Computed values

According to PBE+D3(BJ), the (11-20) surface of Mg2SSe (P3m1) (8.3 Å film) has an ionisation energy of 6.39 eV.